According to r²SCAN+rVV10, an individual Mo adatom on Cu(111) at +3% (tensile) in-plane biaxial strain has a distance to the nearest Cu atom (at the easiest hop's saddle) of 2.53 Å, a height above the clean surface's outermost atom (at the easiest hop's saddle) of 2.04 Å, a Bader charge (at the easiest hop's saddle) of 0.38 e and a magnitude of its Hirshfeld spin moment (at the easiest hop's saddle) of 4.27 μB.